When YWN3 (P21/m) is calculated with GGA-PBEsol, the formation energy per atom is -1.08 eV/atom.
We ran r²SCAN on MgNb2Rh3 (P4/mmm) and found that its electronic density of states near the Fermi level (within about 0.2 eV) is 0.866 states/eV per atom, its intraband plasma frequency ωp (isotropic average) is 5.599 eV, its ħω_p,ab is 5.907 eV, its c-axis unscreened plasma energy is 4.927 eV, its direction-averaged ρλ is 8.290 10⁻¹⁶ Ω m² and its resistivity–mean free path product in the basal plane is 7.378 10⁻¹⁶ Ω m².